Computed values

B$_4$P$_2$AsSb (P3m1)
functional: PET-OMat-S (machine-learned potential)
formation energy from the elements: 0.01 eV atom⁻¹

CuSbTe (Pmn2$_1$)
functional: r2SCAN meta-GGA
formation energy from the elements: 0.01 eV atom⁻¹

TeSe$_2$ (C2)
functional: r2SCAN+D3(BJ)
formation energy from the elements: -0.01 eV atom⁻¹

K$_4$Br$_2$IClF$_4$ (Amm2)
functional: DFT (PBEsol)
formation energy from the elements: -1.89 eV atom⁻¹

GaMn$_3$ (Fm$\bar{3}$m)
functional: DFT-LDA
remark: not the ground state; doubtful: it includes the strain energy of another functional's geometry
formation energy from the elements: 0.37 eV atom⁻¹

InSn (P63/mmc)
functional: r2SCAN meta-GGA
formation energy from the elements: 0.11 eV atom⁻¹

CuAu (R$\bar{3}$m)
functional: RPA@r2SCAN
formation energy from the elements: 0.00 eV atom⁻¹
experimental value: CuAu (CuAu I, P4/mmm): formation enthalpy -17.9 kJ/mol (298 K)

NiFe$_3$Zr$_8$ (P422)
functional: mBEEF
formation energy from the elements: -0.15 eV atom⁻¹

Cd4ZnHgSe6 (Cm)
functional: DFT (PBEsol)
formation energy from the elements: -0.51 eV atom⁻¹

SnPdMgLi (F$\bar{4}$3m)
functional: DFT-LDA
formation energy from the elements: -0.64 eV atom⁻¹

IrZr$_2$ (I4/mmm)
functional: AM05
formation energy from the elements: -0.58 eV atom⁻¹

Zr$_3$C$_2$N (P$\bar{3}$m1)
functional: DFT (PBEsol)
formation energy from the elements: -1.31 eV atom⁻¹

Y$_3$MgO (Pmmm)
functional: HSE06 hybrid DFT
formation energy from the elements: -1.19 eV atom⁻¹

Ga$_2$Au$_2$CaSr (P$\bar{3}$m1)
functional: r2SCAN meta-GGA
formation energy from the elements: -0.74 eV atom⁻¹

SnSrS$_2$ (Cm)
functional: HSE06 hybrid DFT
formation energy from the elements: -1.35 eV atom⁻¹

zinc hexafluorostannate (ZnSnF$_6$) (R$\bar{3}$)
functional: r2SCAN+SOC
formation energy from the elements: -2.32 eV atom⁻¹

TiPd2Sn (I4/mmm)
functional: r2SCAN meta-GGA
formation energy from the elements: -0.62 eV atom⁻¹

Ba2AlAu (Amm2)
functional: HSE06 hybrid DFT
formation energy from the elements: -0.44 eV atom⁻¹

Ca$_2$LiPO (P4/mmm)
functional: r2SCAN+D3(BJ)
formation energy from the elements: -2.00 eV atom⁻¹

Sn$_2$AgAu$_2$ (P3m1)
functional: SCAN+rVV10
remark: doubtful: it includes the strain energy of another functional's geometry
formation energy from the elements: -0.07 eV atom⁻¹

IrMo (P4/mmm)
functional: optB88-vdW
formation energy from the elements: -0.28 eV atom⁻¹

La2AuSi (Amm2)
functional: N12
formation energy from the elements: -0.74 eV atom⁻¹

RuNb$_2$ (I4/mmm)
functional: DFT (PBEsol)
formation energy from the elements: -0.17 eV atom⁻¹

TiHg$_2$Se$_2$S$_2$ (Fmm2)
functional: r2SCAN meta-GGA
formation energy from the elements: -0.64 eV atom⁻¹

InZn$_2$SrSi (I4mm)
functional: HSE06 hybrid DFT
remark: doubtful: it includes the strain energy of another functional's geometry
formation energy from the elements: -0.29 eV atom⁻¹

IrAsTe (Pca2$_1$)
functional: DFT (PBEsol)
formation energy from the elements: -0.45 eV atom⁻¹

Al$_2$BP$_2$As (P3m1)
functional: PET-MAD-S 1.6+D3(BJ) (machine-learned potential)
formation energy from the elements: -0.39 eV atom⁻¹

AgPtCa$_6$ (Amm2)
functional: r2SCAN meta-GGA
formation energy from the elements: -0.40 eV atom⁻¹

La$_2$CCl$_2$ (P$\bar{3}$m1)
functional: r2SCAN+D3(BJ)
formation energy from the elements: -1.70 eV atom⁻¹

CuIrTi (I4mm)
functional: MACE-MPA-0 (machine-learned potential)
formation energy from the elements: -0.49 eV atom⁻¹

AlZnCuPd (P4mm)
functional: PET-OMat-S (machine-learned potential)
formation energy from the elements: -0.45 eV atom⁻¹

Pd$_6$TiZr$_2$Mg$_3$ (Immm)
functional: BEEF-vdW
formation energy from the elements: -0.64 eV atom⁻¹